First-principles data

[r2SCAN meta-GGA] RhSi (Pnma, no. 62), W at the Rh position (W(Rh)): partial charge on tungsten from Bader analysis = 0.37 e, local magnetic moment on W = 0.53 μ_B, Ω_rel = 3.8 Å^3, closest W-Si contact = 2.48 Å, closest W-Rh contact = 2.82 Å
[r2SCAN meta-GGA] wurtzite GaN (P63mc), Be on Ga's site next to interstitial F, charge 0: net Bader charge of one gallium atom located 3.2 Å from the centre of the defect = 1.61 e, net Bader charge of one gallium atom located 3.3 Å from the centre of the defect = 1.61 e, net Bader charge of one nitrogen atom located 3.4 Å from the centre of the defect = -1.60 e, net Bader charge of one gallium atom located 3.4 Å from the centre of the defect = 1.61 e, ⟨q_Bader⟩ over 2 Ga atoms at 3.5 Å from the defect centre = 1.60 e
[r2SCAN ΔSCF] amorphous InGaZnO_x (In/Ga/Zn molar ratio 3/2/1), In atom (neighbours O at 2.08, 2.10, 2.26, 2.30 and 2.61 Å; H at 1.83 Å; nearest metal In at 3.44 Å; 1.83 Å from the defect) at interstitial H (charge -1; as H on metal; nearest metals In at 1.8 Å, In at 1.9 Å, Zn at 3.0 Å, In at 3.2 Å and Ga at 3.2 Å) (remark: not checked against measurements; a learned potential made the glass; usually not the lowest form at this charge; includes a lasting rearrangement of the glass; without the cell's charged background, about 0.2 eV higher per unit of positive charge): E_B(In 3d) − ⟨E_B(In 3d, defect-free film)⟩ = 0.11 eV
[RPBE on rescaled r2SCAN geometries] TaN (P-6m2, no. 187), P at a vacancy trap on the Ta sublattice, Ta vacancy creation plus P insertion beside 2 N, chemical potentials set by P2 gas and pure tantalum (remark: not checked against measurements): heat of solution without zero-point correction = 4.05 eV, zero-point-corrected dissolution energy (zero-point term from r²SCAN) = 4.07 eV
[HISS] V_O with added N near the a-Al2O3/a-InGaZnO4 interface, in the amorphous InGaZnO4, 6.4 Å away from interface 1 (remark: one site in one model; the defect moves or rebonds away from this site; a lower structure may be missing; the passivant doesn't stay bonded at the defect; includes a wider rearrangement of the stack; an unsure charge correction; its depth differs with its charge; not checked against measurements): nitrogen binding energy (positive when bound, relative to the free atom) for E_F at the top of the valence band of amorphous InGaZnO4 = 8.78 eV
[r2SCAN+rVV10] otherwise hydrogen-saturated 2×1 germanium (001) surface, band of the symmetric Ge-H stretch of GeH3 bonded to Ge (2 modes per cell) at the reacting site after the step Ge2H6(g) → GeH3* + GeH3* (at the two atoms of one dimer (bare Ge and bare Ge)), 2.6 nm² supercell (remark: the product may have lower forms): mean harmonic wavenumber weighted by IR intensity = 2117 cm^-1, Morse-estimated fundamental ν_01 = 2039 cm^-1, harmonic wavenumber after deuteration (H → D) = 1501 cm^-1
[r2SCAN+rVV10//rev-vdW-DF2] OH dissociation (OH* → H* + O*) on Al/Rh-terminated RhAl(110) carrying 8.9 preadsorbed O per square nanometre, 1.01 nm² surface supercell (remark: the same calculation in rev-vdW-DF2 missed its lab check on clean surfaces' barriers; the surface itself rearranges; the layer rearranges into a higher form than its reference, and a lower one may exist; the barrier may be too high, as the path starts above the reactants' lowest state; may include a further rebuilding of the surface): E_a,rev (from separately adsorbed products) = 1.30 eV
[r2SCAN+rVV10] a 4-atom Fe cluster on Si(111), with one CH3 on each top Si atom, lowest flat-lying form (remark: may include a change of the surface itself; an atom lies within the surface; the lowest form lies wholly beneath the top layer; the flat form isn't level): smallest Fe-Fe separation within the cluster = 2.56 Å, shortest bond length to surface Si = 2.32 Å, net spin magnetisation of the cluster by Hirshfeld partitioning = 0.0 μ_B, cluster/support interaction energy with the isolated cluster kept at its adsorbed geometry (positive for attraction) = 9.26 eV
[HSE06 on r2SCAN geometries] amorphous InGaZnO_x (In/Ga/Zn molar ratio 10/1/1), In atom (bonded to 6 O; 3.98 Å from the defect) at an O vacancy holding two H (charge +2; as one H on metal and a hydroxyl; the missing O was bonded to 2 In and 1 Ga; nearest metals Ga at 1.8 Å, In at 2.0 Å, In at 2.3 Å, In at 3.2 Å and In at 3.5 Å) (remark: such values missed their lab check, which had only other elements; a learned potential made the glass): ¹¹⁵In nuclear quadrupole coupling constant (C_Q) = -241 MHz
[DD-r2SCAN] α-quartz SiO2, defect pair of C at the Si position and a H interstitial defect (C(Si)–H(i)), M_tot = 1 μ_B at q = 0, M_tot = 0 μ_B at q = -1, metastable state at q = 0 (remark: one charge is never the lowest (negative U)): acceptor ionization energy (−/0) = 6.44 eV, (−/0) defect level below the bottom of the conduction band = 4.14 eV
[RPBE-D3//r2SCAN+rVV10] NH2 adsorbed on GaAs(110), with one OH on each top Ga and one H on each top As, coverage 0.74 per nm², reacted: NH3 (with H from the surface, unbound) (remark: not checked against measurements; the surface is metastable, as it has a lower form; other products may be lower): reactive adsorption energy E_ads vs. gas-phase adsorbate (more negative = stronger binding) = -2.23 eV
[HSE06 hybrid DFT] H interstitial near the interface of fully strained Al0.5Ga0.5N on GaN(0001), 0.1 Å into the Al0.5Ga0.5N from interface 2, the N face, (000-1), of GaN against Al0.5Ga0.5N, bonded to 1 Ga + 1 N at charge +1, bonded to 2 Al + 1 Ga at charge -1 (remark: one site in one model; shallow levels aren't counted): stable charge state q at E_F = E_V (GaN) = 1 e, q (E_F at GaN CBM) = -1 e